r2SCAN with HSE06 band edges predicts that a La atom occupying a Ca lattice site in devitrite (Ca$_3$Na$_2$O$_{16}$Si$_6$) (2i site, fractional coordinates 0.4, 0.65, 0.98, growth regime where this defect forms most readily) (remark: further charges may be stable) has a formation energy with Fermi level at valence band top (charge +1) of -3.88 eV. r2SCAN with HSE06 band edges gives a Cl atom occupying an O lattice site in Al$_2$O$_5$Sr$_2$ (space group Ima2) (Wyckoff position 8c at (0.14, 0.05, 0.49)) a unpaired electrons (charge +1) of 0.00, a unpaired electrons (charge 0) of 1 and a unpaired electrons (charge -1) of 0.00. r2SCAN meta-GGA predicts that an interstitial Cu atom next to a C atom occupying an O lattice site in baddeleyite-type hafnia (remark: the host may rearrange around C_O–Cu_i(-3); a level of C_O–Cu_i may be missing) has a transition level above valence band (-1/-3) of 4.62 eV. r2SCAN meta-GGA gives the (101) surface of Rb2BiMoO4(PO4) (space group Ibca) (ending in half a plane of O over O, half a plane of O and Rb) an outer atoms move out from slab middle (O) of -0.52 Å. r2SCAN meta-GGA gives the (20-1) surface of Ag3P11 (space group Cm) (ending in 2 P over Ag) a work function of 4.96 eV. r2SCAN+rVV10 gives Ba$_6$SSe$_5$ (space group C2/m) an energy of formation of -2.40 eV/atom. r2SCAN+rVV10 gives Ta2W2O11 (space group R-3m) an energy of formation of -2.65 eV/atom. HSE06 hybrid DFT predicts that the (001) surface of Ca3Cu2O4Br2 (space group I4/mmm) (ending in Br over Ca, from the bulk band edges) has an electron affinity of 4.35 eV. r2SCAN meta-GGA gives C15 Ir$_2$Sc (111) (terminated by half a plane of Ir over Sc) an outer atoms move out from slab middle (Ir) of -0.02 Å. r2SCAN meta-GGA gives AlFeS$_7$Sm$_3$ (10-10) (space group P6$_3$) (terminated by half a plane of Fe over 2 S, from the bulk band edges) (remark: 4f levels left out) an electron affinity of 4.34 eV. r2SCAN meta-GGA gives Pb$_3$SbZr$_5$ (0001) (space group P6$_3$/mcm) (terminated by half a plane of Zr$_2$Sb over Zr$_3$Pb$_3$) a work function of 3.63 eV. r2SCAN meta-GGA gives IS$_8$Si$_2$Tb$_3$ (20-1) (space group C2/c) (terminated by S over S and S, from the bulk band edges) (remark: 4f levels left out) an electron affinity of 4.01 eV.